DFT results

- NbSi2(10-11) covered by Ti(0001): r2SCAN+rVV10 W_sep 4.34 J/m2, shortest interatomic distance across the interface 2.41 Å, ΔΦ (film relative to the substrate) -0.402 eV